DFT results

Compound & Space group & Case & Method & Remark & Result \\
\hline
CdMg3S2Te2 & Pm, No. 6 & biaxially strained by +1.5% in the (001) plane & HISS & - & calculated bandgap energy 2.26 eV \\
Mn3HgS2Te2 & P3m1 & - & LAK & not the ground state; doubtful: it includes the strain energy of another functional's geometry & heat of formation -0.63 eV per atom \\